According to r2SCAN, a Zn atom (neighbours O at 1.91, 1.95 and 1.96 Å; H at 1.71 Å; nearest metal Zn at 2.81 Å; 1.71 Å from the defect) at interstitial H (charge 0; as H on metal; nearest metals Zn at 1.7 Å, Zn at 1.9 Å, In at 2.7 Å, Ga at 2.9 Å and Ga at 3.1 Å) in amorphous InGaZnO₄ cooled from the melt at 270 K/ps (remark: a learned potential made the glass; the structure isn't a minimum in HSE06; this form is never the stable one in HSE06) has a s-channel spin population in the atom's projector augmented-wave sphere of 0.001 electrons, a np↑ − np↓ within the atomic PAW sphere of 0.027 electrons and an atomic d spin population ρd within the PAW radius of 0.047 electrons.